First-principles data

Crystal & Space group & System & Method & Remark & Result \\
\hline
PtAl & P2$_1$3 & free-standing 1.22 nm thick (100) film, 10-atomic-layer slab, both sides Al/Pt-terminated and cleaved 0.92 Å above the next Al/Pt plane, top side covered by an ordered Cl overlayer (4.2 atoms nm⁻²), at 300 K, current parallel to the less conductive in-plane <100> axis & PBEsol + non-self-consistent spin-orbit coupling on rescaled r2SCAN geometries & not checked against measurements & Sharvin conductance per width G$_{Sh}$/W at a Fermi-level offset of -0.2 eV 4.60 G₀/nm; Sharvin conductance per width G$_{Sh}$/W at a Fermi-level offset of -0.1 eV 3.41 G₀/nm; Sharvin conductance per width G$_{Sh}$/W at a Fermi-level offset of +0.1 eV 4.07 G₀/nm; Sharvin conductance per width G$_{Sh}$/W at a Fermi-level offset of +0.2 eV 4.05 G₀/nm \\
hydroxylated α-cristobalite SiO$_2$(101) (single silanols, 4.9 OH/nm²) & - & band of the Si-O stretch of OH bonded to Si (mixed with the motion of the slab's own bonds; bend of OH bonded to Si; the lower in wavenumber of 2 such; one mode per cell) at the reacting site after the step O-HfI3* + H → O-HfI2* + HI (earlier: HfI4 binds at O-H and loses I as HI), simulation cell of 1.6 nm² & r2SCAN+rVV10 & the product may have lower forms & mean length of the bonds involved in the stretch 1.640 Å; longitudinal interatomic force constant (Cartesian IFC) of the bond 24.6 eV/Å² \\
aqueous cleavage of the Si-O bond of Si(OH)3-OH by water (helped by NH4⁺) & - & 3 additional explicit water molecules, 1 M etchant, associative mechanism & B3LYP-D4/C-PCM & this method missed its lab check & free energy rise between the two structures that determine the ωB97M-V barrier (25 °C) 91.3 kJ/mol \\
InAl$_3$As$_4$ & P$\bar{4}$3m & I-for-As substitution, alloy with an ordered atomic arrangement & r2SCAN with HSE06 band edges & a further charge may be stable & maximum stable charge state, q$_{max}$ 2 e; lowest thermodynamically stable charge state 0.00 e \\
solid Fe(C11H16N)2 (C11H16N has SMILES c1cc[c-](CN2CCCCC2)c1) & - & molecular solid crystallizing in P21/c, primitive cell containing 2 formula units & PBE0-D4//rev-vdW-DF2 & the same calculation in rev-vdW-DF2 missed its lab check on differences between like compounds; melting and decomposition are ignored; this method overstates metal-organics' vapor pressures, on average over tenfold; a very soft mode may overstate the entropy and pressure & log₁₀[p$_{vap}$(25 °C)/Pa] -4.0; log₁₀[p$_{vap}$(175 °C)/Pa] 3.3; log₁₀[p$_{vap}$(225 °C)/Pa] 4.7; log₁₀[p$_{vap}$(275 °C)/Pa] 5.9; subl. temp. (VP = 1 mmHg) 415 K \\
uncovered (111) face of copper & - & adsorbed product of the step AlMe2* → AlMe* + Me* (earlier: AlMe3 monomer dissociates at its bond to Me), adsorbate coverage of 1.14 per nm² & r2SCAN on r2SCAN+rVV10 geometries & the product may have lower forms & work function with the adsorbate present 4.02 eV \\
dissociation of adsorbed RuO$_4$ into RuO$_3$* and O* on the Ru/Si-terminated (110) surface of CsCl-type RuSi at an O precoverage of 12.3 nm⁻² & - & A = 0.97 nm² & r2SCAN+rVV10//rev-vdW-DF2 & the same calculation in rev-vdW-DF2 missed its lab check on clean surfaces' barriers; the layer has a lower arrangement that the search missed; the barrier may be too high, as the path starts above the reactants' lowest state; the surface itself rearranges; the layer rearranges into a higher form than its reference, and a lower one may exist; the search may have missed a lower arrangement of the layer; may include a further rebuilding of the surface; any barrier to entering the layer is left out; an earlier saddle may be higher & apparent activation barrier, referenced to the gas-phase reactant -4.95 eV \\
tungsten mononitride & Pm$\bar{3}$m & Ir interstitial & PBEsol on r2SCAN geometries & not checked against measurements; it pushes an atom of W off its site & Ir defect formation energy (reference: elemental bulk Ir) 2.57 eV \\
interstitial O in non-crystalline In-Ga oxide of metal ratio In:Ga = 3:1 & - & where, in charge state 0, a peroxide bond joins an O lying 2.04 Å from Ga and 2.14 Å from In to an O lying 2.16, 2.32 and 2.40 Å from three In atoms, E$_F$ at the conduction band bottom, referenced to half the energy of O$_2$ & HISS & a learned potential made the glass; not checked against measurements, and a related check on crystals missed; a single hole may be bound too weakly; one site in one model; includes a lasting rearrangement of the glass & charged-state formation energy (q = -1) 0.60 eV \\
O vacancy with added NH near the interface of SiO2 on the polar faces of 4H-SiC (model 3) & - & in a-SiO$_2$ 0.8 Å from interface 1, the Si-face 4H-SiC(0001)/a-SiO$_2$ interface & HSE06 & one site in one model; not checked against measurements & NH-radical binding energy (bound if >0), q = 0 before and after binding 5.17 eV; binding energy (positive if bound) relative to a free NH radical (Fermi level at the VBM of 4H-SiC) 5.17 eV; binding energy (positive if bound) relative to a free NH radical (Fermi level at mid-gap of 4H-SiC) 5.17 eV; binding energy (positive if bound) relative to a free NH radical (Fermi level at the CBM of 4H-SiC) 5.17 eV \\
Si/Sn co-substituted Pca2₁ HfO$_2$ (Si on 6.25% of cation sites, Sn on 6.25% of cation sites) & - & zero stress, one Hf$_{28}$Si$_2$Sn$_2$O$_{64}$ SQS supercell, coherent switching path through the t-phase & HSE06 on r2SCAN+rVV10 geometries & the polar phase is strongly distorted; the tetragonal structure is distorted & calculated band gap (at the transition state) 5.6 eV \\
single Au adatom on Ru(0001) with both in-plane lattice constants reduced by 1.5% & - & - & PBEsol & the same calculation in r2SCAN+rVV10 missed its lab check on metal adatoms & E$_{ad}$, free-atom reference (negative for exothermic adsorption) -3.629 eV \\
3C-silicon carbide & - & Ca-for-C substitution, q = +2, Ca relaxed off-site, no electron–phonon scattering, defect density 1e20 cm⁻³ & PBEsol (partly with r2SCAN force constants) + T-matrix and Boltzmann transport & the same calculation in r2SCAN missed its lab check on dopants that give free carriers; from a small supercell, whose images affect the defect strongly & mean phonon-defect scattering rate τ⁻¹ at 2 THz from the mass perturbation V$_M$ alone 0.080 ns⁻¹; mean phonon-defect scattering rate τ⁻¹ at 3 THz from the mass perturbation V$_M$ alone 0.47 ns⁻¹; mean phonon-defect scattering rate τ⁻¹ at 4 THz from the mass perturbation V$_M$ alone 1.9 ns⁻¹; mean phonon-defect scattering rate τ⁻¹ at 6 THz from the mass perturbation V$_M$ alone 20 ns⁻¹; mean phonon-defect scattering rate τ⁻¹ at 8 THz from the mass perturbation V$_M$ alone 62 ns⁻¹; mean phonon-defect scattering rate τ⁻¹ at 12 THz from the mass perturbation V$_M$ alone 27 ns⁻¹ \\
amorphous In-Ga oxide (In:Ga = 1:2) & - & In atom (bonded to 6 O at 2.09 to 2.35 Å), defect-free, quenched sample 3 & LAK on r2SCAN geometries & such values missed their lab check, which had only other elements; a learned potential made the glass & ¹¹⁵In NQCC (C_Q) -165 MHz \\
Ga substituting for As near the interface of Al$_2$O$_3$ with As-terminated GaAs(001) & - & 6.5 Å into the GaAs from interface 2, the lower As-terminated (001) face of GaAs against Al2O3, at a site bonded to 4 Ga & HSE06 & one site in one model & net spin magnetic moment in charge state 0 0.00 μ_B; length of the shortest bond formed by the Ga atom, with Ga, in the 0 charge state 2.399 Å; net atomic charge on the Ga atom from IAO population analysis, charge state 0 -0.14 e \\
monoclinic zirconia & P2$_1$/c & Cl-for-O substitution neighboring a Sc-for-Zr substitution, charge 0, on the O site with 3 Zr at 2.05 to 2.16 Å, atom: Cl with 1 Sc at 2.39 Å, 4 Zr at 2.43 to 3.30 Å and 8 O at 2.67 to 3.00 Å, part of the defect & r2SCAN & - & ground-state partial charge on chlorine from Bader analysis -0.69 e \\
Os monomer on W(100) & - & - & r2SCAN+rVV10 & this method missed its lab check on metal adatoms; the program warned about an electronic state; the slab's magnetism may be an artefact & E$_{ad}$, free-atom reference (negative for exothermic adsorption) -8.397 eV \\
IGZO & P2/m & Al-for-Zn substitution neighboring a Li-for-Zn substitution, no cation disorder, net spin moment per supercell 1 μB in charge state +1 and 0 μB in charge state 0 & HSE06 & such energies were too low in their lab check & vertical emission energy for radiative capture of an electron by the defect in charge state +1 1.33 eV; vertical absorption energy for exciting a valence band electron to the defect at charge +1 1.69 eV \\
beta-silicon nitride & P6$_3$/m & B-for-Si substitution neighboring a vacant N site, 3-fold Si-coordinated N site, mean distance 1.73 Å, total magnetic moment 1 μB for q = +1 and 0 μB for q = 0 & r2SCAN + one-dimensional multiphonon theory with HSE06 coupling & one charge is never the lowest (negative U); from an extrapolated curve; such values missed their lab check badly, and real capture can be far faster & σ$_p$(T = 300 K) for direct multiphonon capture of a hole at a defect of charge 0 4.8e-20 cm² \\
an O vacancy with added S near the interface of amorphous Al2O3 on β-Ga2O3(-201) & - & 1.1 Å into the β-Ga2O3 from interface 1 & TASK & one site in one model; the same calculation in HSE06 missed its lab check & thermodynamic transition level ε(+2/0) relative to the β-Ga$_2$O$_3$ VBM 0.70 eV \\
N_O substitutional defect near the Al$_2$O$_3$/Al$_{0.25}$Ga$_{0.75}$N(0001) interface & - & Ga-face (0001) Al$_{0.25}$Ga$_{0.75}$N/amorphous Al$_2$O$_3$ interface 1, 1.0 Å on the a-Al$_2$O$_3$ side, bonded to 2 Al + 1 Ga & HSE06 & one site in one model; a metastable level; includes a wider rearrangement of the stack; not converged with the cell's size; this method missed its lab check; includes rebonding & vertical transition level relative to the valence band maximum of Al$_{0.25}$Ga$_{0.75}$N, q = +2 → +1 3.79 eV; reorganization energy in the final charge state, q = +2 → +1 2.29 eV; vertical transition level relative to the valence band maximum of Al$_{0.25}$Ga$_{0.75}$N, q = +1 → +2 -0.17 eV; reorganization energy in the final charge state, q = +1 → +2 1.67 eV; configuration-coordinate difference ΔQ between the +2 and +1 charge states 9.3 amu^½ Å \\
GaAlAs2 (P-4m2) with Zn on 3.12% of the Al sites (3.4×10²⁰ cm⁻³) & - & ordered alloy, periodic array of neutral dopants, at the undoped r2SCAN lattice & r2SCAN & not checked against measurements & average linear lattice strain if the cell were allowed to relax -0.011 %; relative change in lattice parameter c on relaxing the cell 0.013 %; fractional change in lattice spacing normal to c if the supercell were relaxed -0.023 %; dopant lattice expansion coefficient β = (Δa/a)/N -0.32 Å3; calculated lattice-strain contribution to the doping-induced band gap change 0.000 eV \\
hydroxylated α-Al$_2$O$_3$(0001) with a bridging OH density of 15.3 nm⁻² & - & band of the wag of SiH2 bonded to Cl and O (mixed with the scissor of SiH2 bonded to Cl and O; one mode per cell) at the reacting site after the step O-H* + SiH2Cl2 → O-SiH2Cl* + HCl, simulation cell of 1.4 nm² & PBEsol & such values missed their lab check in r2SCAN+rVV10; the product may have lower forms & ω$_{harm}$ 877 cm⁻¹ \\
monoclinic HfO2 & P21/c & Sc on Hf's site next to interstitial Cu, charge -1, spin 1/2, about C1 symmetry, nucleus: Sc with 7 O at 2.11 to 2.31 Å and 1 Cu at 2.58 Å, part of the defect, 2.58 Å from the atom with the most spin & HSE06 & transition-metal guests' couplings missed their lab check; this charge is never the stable one & isotropic component of the ⁴⁵Sc hyperfine interaction -2.04 MHz; b(⁴⁵Sc) (where A$_∥$ = a + 2b) 0.38 MHz \\
amorphous oxide with a metal composition of In:Ga:Zn = 4:1:1 & - & O atom (neighbours Zn at 1.96 Å (which has 4 O), In at 2.11 Å (5 O), In at 2.15 Å (4 O), In at 2.40 Å (5 O); 2.64 Å from the defect) at an O vacancy holding two H (charge 0; as two H on metals; the missing O was bonded to 3 In and 1 Zn; nearest metals In at 2.2 Å, Zn at 2.2 Å, In at 2.3 Å, In at 2.5 Å and Ga at 3.2 Å) & HSE06 on r2SCAN geometries & such values missed their lab check; a learned potential made the glass & C_Q(¹⁷O) 2.72 MHz; electric-field-gradient (EFG) asymmetry η 0.65 \\
calcium and hafnium co-doped Al$_{0.67}$Sc$_{0.33}$N, rocksalt phase, at 4.17% and 4.17% of the cation sites, respectively & - & no applied stress, one SQS realization with cell contents Al$_{28}$Sc$_{16}$Hf$_2$Ca$_2$N$_{48}$ & LDA & not checked against measurements & lattice parameter a 4.234 Å \\
alpha-germanium selenide & - & Ce-for-Ge substitution & r2SCAN+rVV10 & - & N$_{unpaired}$ (q = +1) 1; m$_{loc}$(Ce), q = +1, PAW-sphere projection 0.97 μ_B \\
Al(N(CH$_3$)$_2$)Cl$_2$ adsorbed on Al/Ru-terminated RuAl(110) & - & - & r2SCAN+rVV10//rev-vdW-DF2 & the same calculation in rev-vdW-DF2 missed its lab check on binding energies; the slab's lower magnetic state isn't used & free energy of adsorption with harmonic vibrational contributions at 200 °C and 10 Pa -1.65 eV; free energy of adsorption with harmonic vibrational contributions at 300 °C and 10 Pa -1.36 eV; free energy of adsorption with harmonic vibrational contributions at 400 °C and 10 Pa -1.07 eV \\
Al–Y co-doped polar o-phase HfO$_2$ (Pca2_1) with Al on 3.12% and Y on 3.12% of cation sites, compensated by vacancies on 1.56% of O sites & - & no applied stress, one SQS realization with cell contents Hf$_{30}$AlYO$_{63}$ & LDA & - & mean static k value at fixed strain 21.2; ε$_{11}$^S (static, a = long axis) 18.5; ε$_b$ at fixed strain (static) 23.1; clamped static relative permittivity along the polar axis c 21.9 \\
elementary step N$_2$O* → NO* + N* on O-covered Ir(111) with 9.7 preadsorbed O atoms per nm² & - & A = 1.03 nm² & rev-vdW-DF2 & not checked against measurements; the layer rearranges into a higher form than its reference, and a lower one may exist; the search may have missed a lower arrangement of the layer & reaction energy for separately adsorbed reactants and products 0.63 eV \\
Si–H bond breaking in the native-oxide-on-silicon model Si(OSiH$_3$)(SiH$_3$)$_2$–H by the HF$_2$⁻ anion and NH$_4$⁺ cation in aqueous solution & - & 1 M pre-complexed etchant, +3 explicit H2O, associative route & ωB97M-V/SMD//B3LYP-D4 & this method missed its lab check; the change with temperature is unreliable & Gibbs free energy barrier at 80 °C (largest rise from the reactants or any preceding minimum) 73.9 kJ/mol; log10 of the Eyring rate constant per bond (s⁻¹) at 80 °C and 1 M preassociated etchant 1.9 \\
Si DB with Si_2O backbonding near the HfSiO$_4$/Si(001) interface & - & 0.6 Å into the Si from interface 2, the lower (001) face of Si against HfSiO4, total charge 0, reaction: Si-Cl + H2O → Si-OH + HCl & HISS & one path at one site in one model; the molecule starts bonded to another atom; not checked against measurements & relative energy of the initial configuration (zero: neutral passivated defect alone + gaseous H$_2$O) -0.81 eV \\